Task: estimate the HSE06 result for oxygen vacancy near the a-La2O3/a-SiO2 interface (site in the amorphous SiO2 film, 5.8 Å off interface 2, CN = 2 (Si)) (remark: one site in one model; includes a wider rearrangement of the stack; not converged with the cell's size; an unsure charge correction; this method missed its lab check).
Answer: U_eff = E(q+1) + E(q−1) − 2E(q) at q = +1 -3.24 eV

Q: What does HSE06 give for interstitial H near the interface of SiO2 on relaxed Si0.5Ge0.5(001) (1.0 Å into amorphous SiO2 from interface 2, bonded to 1 Ge + 1 Si at charge +1 and to 1 Si at charge -1) (remark: one site in one model; this method missed its lab check)?
A: The U_eff = E(q+1) + E(q−1) − 2E(q) at q = 0 is -0.01 eV.

Q: What does HSE06 give for interstitial O near the interface of amorphous Al2O3 on bixbyite In2O3(001) (0.4 Å into the amorphous Al2O3 from interface 2, bonded to 2 Al + 1 In at charge +2, bonded to 4 Al at charge -2) (remark: one site in one model; the defect moves or rebonds away from this site; its depth differs with its charge; this method missed its lab check)?
A: The U_eff = E(q+1) + E(q−1) − 2E(q) at q = 0 is 1.49 eV and the U_eff = E(q+1) + E(q−1) − 2E(q) at q = -1 is -0.23 eV.

Task: estimate the TASK result for a Si vacancy near the interface of SiO2 on Si(001) under 1.5% biaxial tension (2.1 Å from interface 1 into the Si, bonded to 4 Si atoms) (remark: one site in one model; the defect moves or rebonds away from this site; includes a wider rearrangement of the stack; its rebonding leaves an atom further out short of a bond; the same calculation in HSE06 missed its lab check).
Answer: U_eff = E(q+1) + E(q−1) − 2E(q) at q = 0 0.48 eV